## half-Heusler ScRhTe, +2.25% biaxial strain in the (001) plane
DFT-PBEsol results
lowest optical phonon at the zone centre (negative if imaginary): 165.3 cm⁻¹

## NiPSe (Pmn21)
MACE-MPA-0 (machine-learned potential) results
lowest optical phonon at the zone centre (negative if imaginary): 105.2 cm⁻¹

## RbPdO6Br (P312)
SevenNet-0+D3(BJ) (machine-learned potential) results
lowest optical phonon at the zone centre (negative if imaginary): 70.13 cm⁻¹

## InB2N3 (#156)
DFT-r2SCAN results
lowest optical phonon at the zone centre (negative if imaginary): 61.19 cm⁻¹

## Mg3CdO4 (Pmm2)
DFT-PBEsol results
lowest optical phonon at the zone centre (negative if imaginary): 67.72 cm⁻¹
mean lattice thermal conductivity at 300 K: 9.657 W/(m K)
mean lattice thermal conductivity at 300 K with a single isotope of each element: 9.823 W/(m K)

## InGa2P3 (#44)
DFT-r2SCAN results
lowest optical phonon at the zone centre (negative if imaginary): 81.65 cm⁻¹
mean lattice thermal conductivity at 300 K: 48.65 W/(m K)
mean lattice thermal conductivity at 300 K with a single isotope of each element: 50.46 W/(m K)

## TiCoAgCu (#99)
DFT-PBEsol results
lowest optical phonon at the zone centre (negative if imaginary): 129.6 cm⁻¹

## Al4BAs5 (#160)
SevenNet-0 (machine-learned potential) results
lowest optical phonon at the zone centre (negative if imaginary): 50.92 cm⁻¹